Calculated properties

According to DFT-r2SCAN, the (101) facet of orthorhombic VFe$_{4}$ [Fmmm] has a surface energy γ of 2.5 J/m^2.

At the HSE06 with spin-orbit coupling where it matters, over all directions level, orthorhombic GaTa$_{3}$O$_{9}$ [Pmma] shows a m$_{e}$* of 0.91 m_e.

At the DFT-r2SCAN level, MgHfN2 [R-3m] shows a density ρ of 8.54 g/cm³, an E$_{hull}$ (compound itself excluded from the hull) of 13 meV atom⁻¹ and an E$_{coh}$ per atom of 6.08 eV/atom.

According to DFT-r2SCAN, cubic zirconium(IV) molybdate (ZrMo$_{2}$O$_{8}$) [P2$_{1}$3] has a self-trapped hole (STH) level above E$_{v}$ of 2.60 eV and a self-trapping energy for holes of 0.977 eV.

According to DFT-HSE06, tetragonal Ba$_{8}$HfTi$_{7}$O$_{24}$ [I4mm] has a net spin moment of 0.0 μ_B/atom.

At the DFT-HSE06 level, RbNbOI4 [C2] shows a calculated minimum direct energy gap of 1.72 eV and a calculated band gap including spin-orbit coupling of 1.60 eV.

At the r2SCAN with the RPA's correction level, a neutral vacancy on the O sublattice (VO) in tetragonal Ba$_{2}$IrO$_{4}$ [I4/mmm] shows an oxygen vacancy energy E$_{vac}$ with the random-phase approximation (RPA) correction of 3.12 eV.

According to r2SCANh, Sr7Cu16ZnO24 [Cm] has a maximum local moment m$_{max}$ of 0.63 μB, a J$_{s}$ of 0.00 T and a FM stabilisation energy against the most favourable competing order of -159 meV per magnetic atom.

According to r2SCAN, averaged at 300 K, over all directions, tetragonal ZnBeSi$_{2}$N$_{4}$ [I$\bar{4}$] has a direction-averaged hole mass of 2.19 m_e.

At the DFT-r2SCAN level, the (100) surface of ErPt2Si2 [P4/nmm] shows a surface energy γ of 1.4 J/m^2.

According to DFT-r2SCAN, cubic La$_{4}$O [P$\bar{4}$3m] (ISPIN = 1) has a formation energy from the elements of -1.1 eV/atom.

At the DFT-r2SCAN level, Mg12Pt60O [C2] (no spin) shows a density ρ of 18.01 g/cm³, an E$_{coh}$ per atom of 5.40 eV/atom and a D(E$_{F}$) of 0.719 per eV per atom.

In experiments on SrTiO3 (Pm-3m), the density is 5.12 g/cm³ (tausonite, cubic perovskite). At the DFT-r2SCAN level, cubic strontium titanium trioxide shows a density ρ of 5.11 g/cm³, an E$_{hull}$ (compound itself excluded from the hull) of -46 meV atom⁻¹ and an E$_{coh}$ per atom of 6.44 eV/atom.

At the DFT-r2SCAN level, the (110) facet of cubic Th$_{3}$Ni$_{3}$Sn$_{4}$ [I$\bar{4}$3d] shows an energy of oxygen adsorption with the regularized-restored SCAN (r²SCAN) functional of -2.39 eV, an energy of carbon adsorption with the regularized-restored SCAN (r²SCAN) functional of 2.20 eV and a difference in adsorption energies (C minus O) at the r²SCAN level of 4.59 eV.

According to DD-r2SCANH with spin-orbit coupling, Cu3TaTe4 [P-43m] has a difference between the lowest direct and fundamental band gaps (E$_{dir}$ − E$_{g}$) in DD-r2SCANH of 0.63 eV.

At the DFT-r2SCAN level, orthorhombic SrCd$_{3}$O$_{4}$ [Cmmm] shows a net spin moment of 0.0 μ_B/atom.